According to r²SCAN+D3(BJ), Pt₄SSe₅Te₂ (Pm) has a cell parameter a of 6.569 Å, a lattice parameter b of 3.788 Å and a cell parameter along the c axis of 10.33 Å.
According to r²SCAN, Cd4Hg2S3Se3 (Pmm2) has a cell parameter a of 4.268 Å, a lattice parameter b of 4.269 Å and a cell parameter along the c axis of 17.97 Å.
At the r²SCAN level, a gallium atom occupying a lead lattice site (site 2 of 4) in Pb₄Cd₂Se₃Te₃ (Cm) (1 out of 12) shows a cell parameter a of 14.49 Å, a lattice parameter b of 4.384 Å, a cell parameter along the c axis of 12.42 Å, a mean dopant–neighbour distance over the 6 closest atoms of 2.995 Å and a change in average atomic volume of -0.444 %.
At the r²SCAN level, N substituting for C in CaMo2Ge2C (P4/mmm) (1 in 4) shows a cell parameter a of 4.180 Å, a cell parameter along the c axis of 5.673 Å, a mean dopant–neighbour distance over the 4 closest atoms of 2.087 Å and a change in average atomic volume of -0.447 %.
According to GGA-PBEsol, Mn substituting for Cu (site 1 of 3) in Co3AgCu3 (P63mc) (16.7% Mn) has a cell parameter a of 2.542 Å, a cell parameter along the c axis of 29.25 Å, a mean dopant–neighbour distance over the 12 closest atoms of 2.486 Å and a change in average atomic volume of -0.946 %.
According to r²SCAN, IrAg₂Zn₅ (C2/m) has a cell parameter a of 5.587 Å, a lattice parameter b of 5.594 Å and a cell parameter along the c axis of 7.955 Å.
According to r²SCAN, Ni₃Cu₃Al₂ (R3m) has a cell parameter a of 4.018 Å and a cell parameter along the c axis of 19.73 Å.
According to r²SCAN, CaIrO3-type sodium zinc fluoride has a cell parameter a of 3.037 Å, a lattice parameter b of 10.00 Å and a cell parameter along the c axis of 7.413 Å.
According to r²SCAN, Zr₆NO₂ (Pnnm) has a cell parameter a of 5.186 Å, a lattice parameter b of 5.665 Å and a cell parameter along the c axis of 9.807 Å.
At the GGA-PBEsol level, a hafnium atom occupying a niobium lattice site (8-fold site) in Nb₆Fe₇ (R3̄m) (16.7% Hf doping) shows a cell parameter a of 4.813 Å, a cell parameter along the c axis of 26.67 Å, a mean dopant–neighbour distance over the 8 closest atoms of 2.705 Å and a change in average atomic volume of 1.663 %.
According to r²SCAN, Hf₂Ni₂Zn₃ (C2/m) has a cell parameter a of 8.883 Å, a lattice parameter b of 4.041 Å, a cell parameter along the c axis of 6.224 Å, a mass density of 10.69 g/cm³, a ⟨d_NN⟩ of 2.493 Å and a β (conventional cell) of 111.2 °.
At the r²SCAN level, Ba₃Ga₂Si₂ (C2/m) shows a cell parameter a of 6.633 Å, a lattice parameter b of 19.77 Å and a cell parameter along the c axis of 4.265 Å.
According to r²SCAN, V₁₀Si₆C (P3̄1m) has a cell parameter a of 7.099 Å and a cell parameter along the c axis of 4.793 Å.
According to HSE, AgInTe2 (Pna21) has a cell parameter a of 7.900 Å, a lattice parameter b of 9.209 Å, a cell parameter along the c axis of 7.533 Å, a mass density of 5.792 g/cm³, a ⟨d_NN⟩ of 2.803 Å and a min. internuclear distance of 2.800 Å. In the lab, AgInTe2 (chalcopyrite, I-42d) shows a density of 6.12 g/cm³ (X-ray).
According to GGA-PBEsol, Ni substituting for Bi in Bi2CuO4 (P4/ncc) (1 in 8) (remark: not the ground state) has a cell parameter a of 8.299 Å, a cell parameter along the c axis of 5.802 Å, a mean dopant–neighbour distance over the 4 closest atoms of 1.946 Å and a change in average atomic volume of -3.376 %.
According to r²SCAN, Hf substituting for Y (next to 4 Al and 4 Zn) in Y4ZnAl3 (P4/mmm) (25% Hf) has a cell parameter a of 3.463 Å, a cell parameter along the c axis of 14.57 Å, a mean dopant–neighbour distance over the 8 closest atoms of 2.886 Å and a change in average atomic volume of -5.947 %.